DFT results

Ba2PtNi(11-20) surface (R3m, No. 160) (8.6 Å thick layer) was studied in r2SCAN, where its magnetic moment equals 0.1 μB per atom.